First-principles data

1. the aqueous cleavage of the Si-O bond of Si(OH)2-O in the ring Si(OH)2O(SiH2O) (a cluster model of strained SiO2) by H3PO4 with H3O⁺, 3 further explicit waters, etchant at 1 mol/L, its parts already together, associative path: r2SCAN-D4/SMD//B3LYP-D4 (remark: this method missed its lab check) ΔG(separated reactants → reactant complex) at 25 °C 22.9 kJ mol⁻¹, ΔG of TS1 for Si-O bond formation at 25 °C with respect to the separate reactants 31.0 kJ mol⁻¹, Gibbs free energy change for forming the intermediate adduct from the separated reactants at 25 °C 4.9 kJ mol⁻¹, ΔG(separated reactants → TS2) for Si–O bond cleavage with transfer of hydrogen at 25 °C 2.5 kJ mol⁻¹, relative free energy of the product complex (PC) at 25 °C, with the sum of the isolated reactants set to zero -74.0 kJ mol⁻¹
2. ordered Hf0.5Zr0.5O2 in Pc, titanium–scandium complex (Ti_Hf–Sc_Hf), polar orthorhombic phase, Hf and Zr in alternate (001) planes, charge 0, spin 1/2, about C1 symmetry, nucleus: Ti with 7 O at 1.86 to 2.34 Å, part of the defect, 2.16 Å from the atom with the most spin: PBEsol on HSE06 geometries (remark: transition-metal guests' couplings missed their lab check; a lower, rearranged state exists; the orbital term is left out, and may be large) dipolar hyperfine constant T for ⁴⁷Ti (A∥ = a_iso + 2T) -0.11 MHz